Computed values

When calcite-type ScBO3 (R-3c) is calculated with DFT-r2SCAN, the stabilisation energy of the self-trapped hole relative to the delocalised hole is 0.74 eV and the STH level depth is 2.01 eV.

We ran DFT-r2SCAN on tetragonal ordered Cs0.5Li0.5Cl (P4/nmm, No. 129) and found that its stabilisation energy of the self-trapped hole relative to the delocalised hole is 1.33 eV and its STH level depth is 3.46 eV.

When orthorhombic CuCsO (Cmcm, No. 63) is calculated with r2SCAN+rVV10 (remark: no self-trapped carrier was found), the stabilisation energy of the self-trapped hole relative to the delocalised hole is 0.00 eV.

When trigonal CsNO2 (P3_121, No. 152) is calculated with DFT-r2SCAN, the stabilisation energy of the self-trapped hole relative to the delocalised hole is 1.48 eV and the STH level depth is 3.15 eV.